First-principles data

| crystal | symmetry | case | method | remark | result |
|---|---|---|---|---|---|
| tetragonal intermetallic HfNbRuZn | I4/mmm, #139 | - | MS-PBEl | - | average DOS within approximately ±0.2 eV of the Fermi level 0.692 states/eV per atom |
| cubic intermetallic Mg$_2$La | Fd$\bar{3}$m, #227 | - | r2SCAN | doubtful | average DOS within approximately ±0.2 eV of the Fermi level 0.813 states/eV per atom |
| Zr2S3Te | P3m1 | +0.5% biaxial strain in the (0001) plane | LAK | - | average DOS within approximately ±0.2 eV of the Fermi level 0.196 states/eV per atom |
| trigonal TaWSi$_2$C$_4$ | P3m1, #156 | - | PBEsol | - | average DOS within approximately ±0.2 eV of the Fermi level 0.306 states/eV per atom; isotropic shear modulus μ (Hill approximation) 79.74 GPa; Hill Young's modulus E$_H$ 214.1 GPa; elastic stiffness constant C$_{11}$ 379.2 GPa; elastic stiffness constant C$_{12}$ 123.8 GPa; elastic stiffness constant C$_{13}$ 142.4 GPa |
| trigonal copper indium antimonide CuInSb | P3m1, #156 | on the lattice of AuInSb | PBEsol | - | average DOS within approximately ±0.2 eV of the Fermi level 0.458 states/eV per atom; mean Fermi velocity ⟨v$_F$⟩ 9.671 10⁵ m/s; polarization-averaged intraband plasma energy 7.033 eV; in-plane Drude plasma frequency 7.001 eV; ω$_p$ ∥ c 7.096 eV; directionally averaged resistivity–mean free path product 10.11 10⁻¹⁶ Ω m² |
| tetragonal intermetallic MgPtPd$_2$ | P4/mmm, #123 | -2% biaxial strain in the (001) plane | r2SCAN | - | average DOS within approximately ±0.2 eV of the Fermi level 0.940 states/eV per atom; mean Fermi velocity ⟨v$_F$⟩ 3.960 10⁵ m/s; mean in-plane stress (negative in compression) -2.958 GPa |
| orthorhombic chromium iridium selenide CrIrSe | Cmcm, #63 | on the lattice of CrIrTe | HSE12 | - | average DOS within approximately ±0.2 eV of the Fermi level 0.212 states/eV per atom |
| Ta2HfSi2C5 | P3m1 | - | OFR2 | - | average DOS within approximately ±0.2 eV of the Fermi level 0.296 states/eV per atom |